DFT results

HSE06 ΔSCF on r2SCAN+rVV10 geometries gives a surface Hf atom (bonded to 5 O, and to Cl of the adsorbate; 0.9 Å below the adsorbate-free surface's top heavy atom; Hf-O 1.97 to 2.45 Å, Hf-adsorbate Cl 2.76 Å; one of 2 alike) beside reacted Si2Cl6 (split into Cl4Si2 (on O) and 2 × Cl (on Hf)) on bare monoclinic HfO2(001) (coverage 0.95 per nm²) (remark: its lab check passed, but had no case like this; the surface is metastable, as it has a lower form; its calibration, in a metal, may not carry over; other products may be lower; less sure for a transition metal in a compound) a core-level Hf 4f7/2 binding energy (from the vacuum level of the adsorbate-free surface, calibrated to one measured line) of 21.80 eV.